Calculated properties

With r²SCAN, we obtain for FeTe₂ in Pa3̄ a shear modulus of elasticity of 37 GPa and an E-modulus of 81 GPa.
Calculations on the (221) surface of Hf2NbGe2 in P4/mbm with r2SCAN+rVV10 yield a work function φ of 4.2 eV.
With r²SCAN, we obtain for the (112) HfNb₂B₄ surface in Immm a specific surface energy of 3.1 J m-2.
Calculations on Ca₁₂Bi₈Ge₁₁SiO₄₈ in I4̄ with r2SCANh yield a V/N of 14 Å³/atom.
With r²SCAN, we obtain for InGeSe in R-3m a lowest antisite pair formation energy of 1.20 eV.
Calculations on Ca₃Ga₂O₆ in P2₁/c with HSE06 yield a V/N of 14 Å³/atom.
Calculations on KLiTe₂ in Pnma with r2SCAN+rVV10 yield an E_f of -0.9 eV/atom.
Calculations on a dilute Bi solute in Nb7Ga24Bi in P4/mmm with r²SCAN (remark: with the Bi on Ga) yield an impurity solution enthalpy of 2.65 eV, an enthalpy of solution of the dopant at saturation of 2.65 eV, a solute misfit volume ΔV of 13.6 Å^3 and a solute-vacancy binding energy of 1.05 eV.